Crystal & Case & Functional & Remark & Result \\
\hline
otherwise Cl-covered Si(001)-2×1 & reaction H2O(g) → OH* + H* (dissociative adsorption) at the two atoms of one dimer (bare Si and bare Si), 2.36 nm² cell & r2SCAN+rVV10 & its k-points omit Γ, so the gap may be too wide & E$_{HOMO}$ (slab, vs. vacuum, before reaction) -6.06 eV; energy of the slab's lowest unoccupied state relative to the vacuum level before reaction -4.90 eV \\
a-SiO$_2$ (1.4 free OH nm⁻²) & etch step (*O)2SiF2 + HF(g) + HF(g) → (*O)SiF3 + *OH + HF(g) (HF breaking the Si-O back bond, with a second HF as the proton's relay; once the site has reacted with 1 HF), attack on the 1.60 Å bond of the Si with pre-reaction bonds to F (1.58, 1.58 Å) and O (1.59, 1.60 Å), in a cell of 1.45 nm² & r2SCAN+rVV10 & one patch of a glass that a learned potential made; one site of one small amorphous model; the surface is metastable, as it has a lower form & HOMO level of the slab before the etch step (E$_{vac}$ = 0) -8.13 eV; slab LUMO energy vs. vacuum before the reaction step -2.26 eV; outward dipole moment of the cell at the TS relative to the unreacted surface 0.04 e Å \\
NH$_2$/NH-terminated β-Si$_3$N$_4$(0001) (6.0 NH$_2$/nm², 6.0 NH/nm²) & etch step (*N)2(*NH)Si(OCH3) + HF(g) → (*N)2SiF(OCH3)···*NH2 (HF adding across the Si-N back bond (to *NH)), cell area 1.50 nm² & r2SCAN+rVV10 & - & HOMO level of the slab before the etch step (E$_{vac}$ = 0) -4.30 eV; slab LUMO energy vs. vacuum before the reaction step -0.53 eV; outward dipole moment of the cell at the TS relative to the unreacted surface -0.20 e Å \\
amorphous Al$_2$O$_3$ with 7.2 OH/nm² & inhibitor layer of chlorotrimethylsilane (bound by SiMe3Cl + H* → SiC3H9* + HCl), supercell area 1.11 nm², surface density 0.9 molecules per nm² & r2SCAN+rVV10 & one patch of a glass that a learned potential made; the slab has a lower form & HOMO level of the slab relative to vacuum -6.50 eV; LUMO energy of the slab relative to the vacuum level -2.16 eV \\
initially clean monoclinic ZrO$_2$($\bar{1}$11) with 3.0 HBr per nm² adsorbed & 1.33 nm² supercell & r2SCAN+rVV10 & a rebuilt layer, which a real surface needn't reach & slab VBM vs. vacuum -7.06 eV; CBM of the slab vs. vacuum -3.28 eV \\
amorphous HfO$_2$ with 6.7 OH/nm² & inhibitor layer of tris(dimethylamino)(methyl)silane (bound by SiMe(NMe2)3 + H* → SiC5H15N2* + C2H7N), supercell area 1.19 nm², surface density 0.8 molecules per nm² & r2SCAN+rVV10 & one patch of a glass that a learned potential made; this layer may not form & HOMO level of the slab relative to vacuum -5.26 eV; LUMO energy of the slab relative to the vacuum level -0.94 eV \\